DFT results

CH$_{2}$CHO(a) → CHCHO(a) + H(a) on the Cu(111) facet by harmonic transition-state theory on rev-vdW-DF2 (remark: this method missed its lab check on barriers) → log10 of the forward rate coefficient in s⁻¹ at 200 °C 2.5, log10 of the forward rate coefficient in s⁻¹ at 300 °C 4.3, log10 of the forward rate coefficient in s⁻¹ at 400 °C 5.6, log10(k$_{rev}$/s⁻¹) at 300 °C, per site at unit coverages 6.9